Calculated properties

Crystal, System, Method, Remark, Isotropic ⁶⁹Ga hyperfine interaction A_iso [MHz], "Principal hyperfine parameter Aii(⁶⁹Ga), smallest by absolute value [MHz]", Principal ⁶⁹Ga HFCC (middle in magnitude) [MHz], ⁶⁹Ga hyperfine principal value (largest in magnitude) [MHz]
amorphous form of Ga2O3, "Ga atom (neighbours O at 1.82, 1.83 and 1.93 Å; nearest metal Ga at 2.90 Å; 2.63 Å from the defect) with the most spin in its sphere at interstitial H (charge 0; as a hydroxyl; nearest metals Ga at 2.4 Å, Ga at 2.6 Å, Ga at 2.6 Å, Ga at 3.2 Å and Ga at 3.2 Å)", LAK on r2SCAN geometries, not checked against measurements; a learned potential made the glass; the isotropic part lacks core polarization; this form is never the stable one in HSE06, 2463, 2386, 2388, 2614
InGaZnO4 quenched into the amorphous state at 3 K ps⁻¹, "Ga atom (neighbours O at 1.79, 1.80 and 1.87 Å; nearest metal Zn at 2.87 Å; 1.6 Å from the defect) with the most spin in its sphere at an O vacancy (charge +1; the missing O was bonded to 2 In, 1 Ga and 1 Zn; nearest metals Ga at 1.6 Å, Zn at 2.0 Å, In at 2.1 Å, In at 2.5 Å and Zn at 3.3 Å)", HSE06 on r2SCAN geometries, not checked against measurements; a learned potential made the glass; this method's Ga and In couplings were 30 to 70% too small in two measured radicals; the isotropic part lacks core polarization; this form is never the stable one in HSE06, 554, 499, 503, 660